At the GGA-PBEsol level, Al<sub>2</sub>SiTe (No. 122) shows a calculated band-gap energy of 0.92 eV.